Calculated properties

formula & space group & case & functional & result \\
\hline
YPt$_3$B & P4mm & (100) surface, terminated by a half-occupied layer of YPt, with Pt$_2$B beneath & r2SCAN & outer atoms move out from slab middle (Y) -0.20 Å; outer atoms move out from slab middle (Pt) -0.16 Å \\
Sr$_3$Mg$_2$Cu$_2$Sb$_4$ & P$\bar{3}$m1 & (0001) surface, Mg-terminated, with Sb beneath & r2SCAN+rVV10 & outer atoms move out from slab middle (Mg) -0.20 Å \\